rev-vdW-DF2 run on bare Ta(110) surface, ordered monolayer of the phosphonic acid C4H11O3P (R-PO(OH)2 → RPO3* + H2, R = butyl) (remark: not checked against measurements; a small difference, which magnifies errors) finished: energy change per molecule added on taking the packing density from 3.72 to 4.35 per nm² (negative if energy is released) = -2.6 eV, energy change per molecule added on taking the packing density from 4.35 to 5.21 per nm² (negative if energy is released) = -2.2 eV
optB88-vdW on rev-vdW-DF2 geometries run on alpha-phase Al2O3 with a clean exposed (0001) plane, ordered monolayer of the carboxylic acid C7H5F9O2 (R-COOH → RCOO* + H*, R = 1H,1H,2H,2H-perfluorohexyl, H* on a surface anion) (remark: not checked against measurements; a small difference, which magnifies errors; at one density or more, includes a rearrangement of the surface) finished: energy change per molecule added on taking the packing density from 2.56 to 3.41 per nm² (negative if energy is released) = -3.4 eV
rev-vdW-DF2 run on bare Mo(110) surface, ordered monolayer of the carboxylic acid C12H25NO2 (R-COOH → RCOO* + ½ H2, R = 11-aminoundecyl) (remark: not checked against measurements; a small difference, which magnifies errors; at one density or more, a carboxylate has bent over, and binds through its carbon too) finished: energy change per molecule added on taking the packing density from 3.58 to 4.09 per nm² (negative if energy is released) = -2.6 eV, energy change per molecule added on taking the packing density from 4.09 to 4.77 per nm² (negative if energy is released) = -3.4 eV
BEEF-vdW on rev-vdW-DF2 geometries run on pristine ZrN(100), ordered monolayer of the thiol C18H38S (R-SH → RS* + ½ H2, R = octadecyl) (remark: not checked against measurements; a small difference, which magnifies errors) finished: energy change per molecule added on taking the packing density from 3.18 to 3.82 per nm² (negative if energy is released) = -3.2 eV, energy change per molecule added on taking the packing density from 3.82 to 4.77 per nm² (negative if energy is released) = -3.1 eV
r2SCAN+rVV10 on rev-vdW-DF2 geometries run on bare Ni(111), ordered monolayer of the phosphonic acid C11H23O3P (R-PO(OH)2 → RPO3H* + ½ H2, R = undec-10-enyl) (remark: not checked against measurements; a small difference, which magnifies errors) finished: energy change per molecule added on taking the packing density from 3.21 to 3.85 per nm² (negative if energy is released) = -2.4 eV, energy change per molecule added on taking the packing density from 3.85 to 4.81 per nm² (negative if energy is released) = -2.9 eV
BEEF-vdW on rev-vdW-DF2 geometries run on adsorbate-free rutile-type SnO2(110), ordered monolayer of the alcohol C12H26O (R-OH → RO* + H*, R = dodecyl, H* on a surface anion) (remark: not checked against measurements; sensitive to the slab's thickness; a small difference, which magnifies errors) finished: energy change per molecule added on taking the packing density from 2.33 to 3.11 per nm² (negative if energy is released) = -1.5 eV
rev-vdW-DF2 run on bare ZnO(10-10) in the wurtzite structure, ordered monolayer of the alcohol C8H18O (R-OH → RO* + H*, R = octyl, H* on a surface anion) (remark: not checked against measurements; a small difference, which magnifies errors; at one density or more, protons moved, so the layer isn't quite the equation's product) finished: energy change per molecule added on taking the packing density from 2.98 to 3.98 per nm² (negative if energy is released) = -2.0 eV, energy change per molecule added on taking the packing density from 3.98 to 4.47 per nm² (negative if energy is released) = -1.8 eV
BEEF-vdW on rev-vdW-DF2 geometries run on bare Ti(0001) surface, ordered monolayer of the amine C8H19N (R-NH2 → RNH2*, R = octyl) (remark: not checked against measurements; r2SCAN+rVV10's magnetism here may be an artefact; a small difference, which magnifies errors; at one density or more, without spin, though the layer may be magnetic) finished: energy change per molecule added on taking the packing density from 3.85 to 4.49 per nm² (negative if energy is released) = -1.5 eV, energy change per molecule added on taking the packing density from 4.49 to 5.39 per nm² (negative if energy is released) = 0.2 eV
rev-vdW-DF2 run on clean monoclinic HfO2(001), ordered monolayer of the carboxylic acid C7HF5O2 (R-COOH → RCOO* + H*, R = pentafluorophenyl, H* on a surface anion) (remark: not checked against measurements; the surface may rebuild to a lower form; a small difference, which magnifies errors; at one density or more, includes a rearrangement of the surface) finished: energy change per molecule added on taking the packing density from 2.53 to 3.79 per nm² (negative if energy is released) = -2.3 eV
rev-vdW-DF2 run on pristine AlN(10-10), ordered monolayer of the phosphonic acid C4H11O3P (R-PO(OH)2 → RPO3H* + H*, R = butyl, H* on a surface anion) (remark: not checked against measurements; a small difference, which magnifies errors; at one density or more, protons moved, so the layer isn't quite the equation's product; at one density or more, the molecules pull a cation off the surface, and may etch it) finished: energy change per molecule added on taking the packing density from 3.24 to 4.32 per nm² (negative if energy is released) = -3.1 eV
optB88-vdW on rev-vdW-DF2 geometries run on bare TiC(100), ordered monolayer of the phosphonic acid C8H19O3P (R-PO(OH)2 → RPO3H* + ½ H2, R = octyl) (remark: not checked against measurements; a small difference, which magnifies errors) finished: energy change per molecule added on taking the packing density from 3.06 to 3.57 per nm² (negative if energy is released) = -3.8 eV, energy change per molecule added on taking the packing density from 3.57 to 4.29 per nm² (negative if energy is released) = -2.7 eV
rev-vdW-DF2 run on bare RuO2(110), ordered monolayer of the amine C4H11N (R-NH2 → RNH2*, R = butyl) (remark: not checked against measurements; r2SCAN+rVV10's magnetism here may be an artefact; a small difference, which magnifies errors; at one density or more, without spin, though the layer may be magnetic) finished: energy change per molecule added on taking the packing density from 2.55 to 3.40 per nm² (negative if energy is released) = -1.4 eV, energy change per molecule added on taking the packing density from 3.40 to 5.10 per nm² (negative if energy is released) = -0.7 eV
optB88-vdW on rev-vdW-DF2 geometries run on Ge(111), with one H on each top Ge atom, ordered monolayer of the alkyne C6H10 (Ge-H* + R-C≡CH → Ge-CH=CHR*, R = butyl) (remark: not checked against measurements; a small difference, which magnifies errors) finished: energy change per molecule added on taking the packing density from 3.61 to 4.81 per nm² (negative if energy is released) = -2.6 eV
r2SCAN+rVV10 on rev-vdW-DF2 geometries run on bare Co(0001) surface, ordered monolayer of the phosphonic acid C10H6F17O3P (R-PO(OH)2 → RPO3H* + ½ H2, R = 1H,1H,2H,2H-perfluorodecyl) (remark: not checked against measurements; a small difference, which magnifies errors) finished: energy change per molecule added on taking the packing density from 2.72 to 3.17 per nm² (negative if energy is released) = -5.4 eV, energy change per molecule added on taking the packing density from 3.17 to 3.81 per nm² (negative if energy is released) = -3.5 eV
BEEF-vdW on rev-vdW-DF2 geometries run on pristine MgO(100), ordered monolayer of the sulfonic acid C6H6O3S (R-SO3H → RSO3* + H*, R = phenyl, H* on a surface anion) (remark: not checked against measurements; a small difference, which magnifies errors) finished: energy change per molecule added on taking the packing density from 3.25 to 3.79 per nm² (negative if energy is released) = -2.4 eV, energy change per molecule added on taking the packing density from 3.79 to 4.55 per nm² (negative if energy is released) = 0.5 eV
BEEF-vdW on rev-vdW-DF2 geometries run on bare Re(0001), ordered monolayer of the thiol C4H10S (R-SH → RS* + ½ H2, R = butyl) (remark: not checked against measurements; a small difference, which magnifies errors) finished: energy change per molecule added on taking the packing density from 3.81 to 4.36 per nm² (negative if energy is released) = -1.6 eV, energy change per molecule added on taking the packing density from 4.36 to 5.08 per nm² (negative if energy is released) = -1.8 eV
BEEF-vdW on rev-vdW-DF2 geometries run on bare tetragonal SrTiO3(001), SrO-ended, ordered monolayer of the phosphonic acid C6H7O3P (R-PO(OH)2 → RPO3H* + H*, R = phenyl, H* on a surface anion) (remark: not checked against measurements; a small difference, which magnifies errors; at one density or more, protons moved, so the layer isn't quite the equation's product) finished: energy change per molecule added on taking the packing density from 3.30 to 4.95 per nm² (negative if energy is released) = -1.5 eV
BEEF-vdW on rev-vdW-DF2 geometries run on pristine (101) face of TiO2 in the anatase structure, ordered monolayer of the thiol C6HF5S (R-SH → RS* + H*, R = pentafluorophenyl, H* on a surface anion) (remark: not checked against measurements; a small difference, which magnifies errors) finished: energy change per molecule added on taking the packing density from 2.07 to 2.58 per nm² (negative if energy is released) = -0.7 eV, energy change per molecule added on taking the packing density from 2.58 to 3.45 per nm² (negative if energy is released) = -0.2 eV
r2SCAN+rVV10 on rev-vdW-DF2 geometries run on bare Al(111) surface, ordered monolayer of the carboxylic acid C3H6O2 (R-COOH → RCOO* + ½ H2, R = ethyl) (remark: not checked against measurements; a thicker slab binds a little more weakly; a small difference, which magnifies errors) finished: energy change per molecule added on taking the packing density from 3.63 to 4.15 per nm² (negative if energy is released) = -2.1 eV, energy change per molecule added on taking the packing density from 4.15 to 4.84 per nm² (negative if energy is released) = -2.3 eV
rev-vdW-DF2 run on bare W(110) surface, ordered monolayer of the sulfonic acid C18H38O3S (R-SO3H → RSO3* + ½ H2, R = octadecyl) (remark: not checked against measurements; a small difference, which magnifies errors) finished: energy change per molecule added on taking the packing density from 3.54 to 4.04 per nm² (negative if energy is released) = -3.9 eV, energy change per molecule added on taking the packing density from 4.04 to 4.72 per nm² (negative if energy is released) = -4.8 eV
BEEF-vdW on rev-vdW-DF2 geometries run on Si(110):H (1 H per topmost Si), ordered monolayer of the alkene C20H40 (Si-H* + R-CH=CH2 → Si-CH2CH2R*, R = octadecyl) (remark: not checked against measurements; a small difference, which magnifies errors) finished: energy change per molecule added on taking the packing density from 3.19 to 4.79 per nm² (negative if energy is released) = -1.9 eV
BEEF-vdW on rev-vdW-DF2 geometries run on bare hexagonal La2O3(0001), ordered monolayer of the carboxylic acid C5H10O2 (R-COOH → RCOO* + H*, R = butyl, H* on a surface anion) (remark: not checked against measurements; a small difference, which magnifies errors; at one density or more, includes a rearrangement of the surface) finished: energy change per molecule added on taking the packing density from 2.99 to 3.74 per nm² (negative if energy is released) = -1.6 eV, energy change per molecule added on taking the packing density from 3.74 to 4.99 per nm² (negative if energy is released) = -0.8 eV
optB88-vdW on rev-vdW-DF2 geometries run on hydroxylated α-quartz SiO2(0001) (9.7 geminal silanols/nm²), ordered monolayer of the aminosilane C10H12F5NSi (O-H* + R-SiMe2(NMe2) → O-SiMe2R* + HNMe2, R = pentafluorophenyl) (remark: not checked against measurements; a small difference, which magnifies errors) finished: energy change per molecule added on taking the packing density from 1.95 to 2.44 per nm² (negative if energy is released) = 0.0 eV
BEEF-vdW on rev-vdW-DF2 geometries run on bare Rh(111) surface, ordered monolayer of the phosphonic acid C11H23O3P (R-PO(OH)2 → RPO3H* + ½ H2, R = undec-10-enyl) (remark: not checked against measurements; a small difference, which magnifies errors) finished: energy change per molecule added on taking the packing density from 3.22 to 4.02 per nm² (negative if energy is released) = -0.6 eV, energy change per molecule added on taking the packing density from 4.02 to 4.60 per nm² (negative if energy is released) = -2.3 eV